{"compound": "CH3NC(CH3)NCH2 adsorbed on Ru(10-15)", "method": "r2SCAN+rVV10//rev-vdW-DF2", "remark": "the same calculation in rev-vdW-DF2 missed its lab check on binding energies", "harmonic free energy of adsorption at 10 Pa (200 °C) [eV]": -2.67, "harmonic free energy of adsorption at 10 Pa (300 °C) [eV]": -2.38, "harmonic free energy of adsorption at 10 Pa (400 °C) [eV]": -2.08}
{"compound": "the gas-phase dissociation SiH2(C2H4)⁺ → SiH(C2H4)⁺ (rearranged) + H", "method": "ωB97M-V//ωB97X-D3(BJ)", "remark": "not checked against measurements", "dissociation energy at 0 K [eV]": 2.07}
{"compound": "the gas-phase dissociation Ni(EtCp)2 → Ni(EtCp) + EtCp", "method": "PBE0-D3(BJ)//ωB97X-D3(BJ)", "remark": "not checked against measurements", "bond dissociation energy at 0 K [eV]": 3.52}
{"compound": "gas-phase dissociative ionization e⁻ + Ru(EtCp)Me(CO) → Ru(EtCp)(CO) + CH3⁺ + 2 e⁻", "method": "B2GP-PLYP-D3(BJ)//ωB97X-D3(BJ)", "remark": "not checked against measurements", "thermochemical threshold energy at 0 K [eV]": 12.38}
{"compound": "monoclinic (P21/c) HfO2 with Al on 12.5% of the cation sites and compensating vacancies on 3.12% of the O sites, with the dopants clustered on neighbouring sites", "system": "stress-free, Hf28Al4O62 cell", "method": "HSE", "remark": "not checked against measurements", "shortest edge of the pseudocubic cell [Å]": 5.101, "middle edge of the pseudocubic cell [Å]": 5.115, "longest edge of the pseudocubic cell [Å]": 5.274}
{"compound": "amorphous indium gallium zinc oxide with an atomic ratio of In:Ga:Zn = 3:2:1", "system": "O atom (bonded to 3 In and 1 Ga; 3.90 Å from the defect) at an O vacancy holding two H (charge +2; as one H on metal and a hydroxyl; the missing O was bonded to 2 In, 1 Ga and 1 Zn; nearest metals Ga at 1.9 Å, Zn at 2.4 Å, In at 2.7 Å, In at 3.0 Å and In at 3.7 Å)", "method": "HSE06 on r2SCAN geometries", "remark": "such values missed their lab check; a learned potential made the glass", "quadrupole coupling C_Q of ¹⁷O [MHz]": 3.45}
{"compound": "the gas-phase dissociative ionization e⁻ + Te(SiH3)2 → Te(SiH3) + SiH3⁺ + 2 e⁻", "method": "B2GP-PLYP-D3(BJ)//ωB97X-D3(BJ)", "remark": "not checked against measurements", "thermochemical threshold energy at 0 K [eV]": 10.71}
{"compound": "O-deficient, Dy-doped monoclinic Hf0.5Zr0.5O2 (P21/c), 12.5% of cation sites holding Dy and 3.12% of O sites empty for charge neutrality", "system": "fully relaxed, single Hf14Zr14Dy4O62 SQS", "method": "r2SCAN+rVV10", "effective coordination number of Dy": 6.6, "mean bond length of Dy [Å]": 2.288, "effective coordination number of Hf": 6.5, "mean bond length of Hf [Å]": 2.119, "effective coordination number of Zr": 6.5, "mean bond length of Zr [Å]": 2.137}
{"compound": "amorphous indium gallium zinc oxide with an atomic ratio of In:Ga:Zn = 5:1:6", "system": "O atom (bonded to 1 Ga and 2 Zn; to 1 In, 1 Ga and 2 Zn without the defect; 2.92 Å from the defect) at an O vacancy (charge +2; the missing O was bonded to 1 In, 1 Ga and 1 Zn; nearest metals Zn at 2.4 Å, Ga at 2.7 Å, In at 2.8 Å, Zn at 3.2 Å and Zn at 3.3 Å)", "method": "HSE06 on r2SCAN geometries", "remark": "such values missed their lab check; a learned potential made the glass", "quadrupole coupling C_Q of ¹⁷O [MHz]": 4.15}
{"compound": "amorphous HfO2 between TiN(001) electrodes with 5.2 more O per nm²", "system": "Hf atom (bonded to 6 O at 2.05 to 2.19 Å; 3.0 Å from the defect's centre; 2.9 Å into the amorphous HfO2 from the electrode's outer plane) at an N vacancy (in the electrode's outer plane) in a stack", "method": "r2SCAN ΔSCF", "remark": "atoms' shifts narrowly missed their lab check; one small model of the interface; the stack has a lower, rebuilt form; atoms move off their sites; the frozen core made Hf's shifts 21% too large in test molecules", "core-level Hf 4f binding-energy shift (relative to the same atom without the defect) [eV]": -0.04}
{"compound": "anatase TiO2", "system": "Ge-for-Ti substitution (Ge_Ti), charge +1, spin 1/2, about Cs symmetry, nucleus: O with 3 Ti at 1.92 to 2.00 Å, 2.72 Å from the atom with the most spin, mean of 2 alike", "method": "r2SCAN on HSE06 geometries", "quadrupole coupling eQVzz/h of ¹⁷O [MHz]": -1.00, "net spin on the atom (in its Voronoi cell) [electrons]": 0.049}
{"compound": "Cl on O's site in amorphous InGaZnO4 of low density (4.75 g/cm³)", "system": "mean over sites", "method": "HISS", "remark": "a learned potential made the glass; not checked against measurements; some of its traps are shallow in r2SCAN, and may ionise in a larger cell", "transition level below conduction band (+1/-1) [eV]": 0.17}
{"compound": "amorphous HfO2 with 6.7 OH per 100 Å² of surface", "system": "reaction O-H* + HfCp2Me2 → O-Hf(C5H5)Me2* + CpH (HfCp2Me2 = bis(cyclopentadienyl)dimethylhafnium) at a full inhibitor layer of acetic acid (bound by AcOH + OH* → C2H3O2* + H2O; 6.7 per nm²), less one molecule per cell,, 1.19 nm² of surface per supercell", "method": "HSE06-D3(BJ)//r2SCAN+rVV10", "remark": "not checked against measurements; a surface atom is drawn up, over an unknown barrier; from a constrained structure, not a true saddle; one patch of a glass that a learned potential made", "transition-state energy (relative to the separated reactants) [eV]": 1.98, "activation barrier (from the adsorbed state) [eV]": 2.75, "shift of the transition-state energy by the inhibitor (inhibited less uninhibited surface, each at its best site) [eV]": 2.12}
{"compound": "TaC", "space_group": "Fm-3m, no. 225", "system": "W diffusion via vacancies, Ta-site substitutional–vacancy pair, vacancy also on the Ta site", "method": "PBEsol on r2SCAN geometries", "remark": "the same calculation in r2SCAN missed its lab check", "activation energy of diffusion at a fixed vacancy concentration [eV]": 5.19}
{"compound": "methylated amorphous SiO2 with 2.8 Si-CH3/nm² and 1.4 OH/nm² (model of SiOCH)", "system": "PCl3 adsorbed, 10 Pa gas pressure, 1.45 nm² cell", "method": "transition-state theory on ωB97M-V//r2SCAN+rVV10", "remark": "not checked against measurements; one patch of a glass that a learned potential made; the slab may have a lower form", "log10 of the equilibrium fractional coverage by the intact molecule, ignoring reactions (250 °C)": -7.4}
{"compound": "surface-bound CH3C(CH)OH on aluminum-terminated RuAl(100)", "method": "r2SCAN+rVV10//rev-vdW-DF2", "remark": "the same calculation in rev-vdW-DF2 missed its lab check; some starts fell apart, so it may be short-lived", "formation energy (against CH4(g), H2O(g) and H2(g)) [eV]": 2.95}